- hexagonal Ti<sub>4</sub>AuC<sub>2</sub>Sb [P-6m2], neutral gold antisite on the antimony site, simulation box of 32 atoms: r²SCAN mean outward displacement of first-shell atoms from the defect site -0.002 Å, largest atomic shift in the host crystal 0.038 Å
- Ba3Sc2Sb4 [C2/m], neutral Sb vacancy (3-fold site), 36-atom cell: r²SCAN mean outward displacement of first-shell atoms from the defect site -0.076 Å, largest atomic shift in the host crystal 0.261 Å
- monoclinic GaAl<sub>5</sub>As<sub>3</sub>Sb<sub>3</sub> [Pm], neutral aluminum antisite on the antimony site (site 2 of 3), simulation box of 48 atoms: HSE mean outward displacement of first-shell atoms from the defect site -0.073 Å, largest atomic shift in the host crystal 0.396 Å
- tetragonal Pb<sub>3</sub>S<sub>2</sub>Se [P4/mmm], neutral selenium-site vacancy, simulation box of 24 atoms: r²SCAN mean outward displacement of first-shell atoms from the defect site -0.071 Å, largest atomic shift in the host crystal 0.436 Å
- tetragonal KBC<sub>4</sub>N<sub>4</sub> [I4<sub>1</sub>/a], neutral carbon-site vacancy, simulation box of 40 atoms: r²SCAN mean outward displacement of first-shell atoms from the defect site -1.045 Å, largest atomic shift in the host crystal 1.066 Å
- BaCaAu2 [Fm-3m], neutral Ca-on-Ba antisite, 32-atom cell: r²SCAN mean outward displacement of first-shell atoms from the defect site -0.231 Å, largest atomic shift in the host crystal 0.231 Å
- tetragonal Ta-V-Fe compound TaV<sub>2</sub>Fe<sub>3</sub> [P4/mmm], neutral tantalum-site vacancy, simulation box of 24 atoms: r²SCAN (remark: doubtful) mean outward displacement of first-shell atoms from the defect site -0.120 Å, largest atomic shift in the host crystal 0.212 Å
- tetragonal Ti-Mo-Al compound Ti<sub>3</sub>Mo<sub>2</sub>Al [P4/mmm], neutral aluminum antisite on the molybdenum site, simulation box of 24 atoms: r²SCAN mean outward displacement of first-shell atoms from the defect site 0.036 Å, largest atomic shift in the host crystal 0.069 Å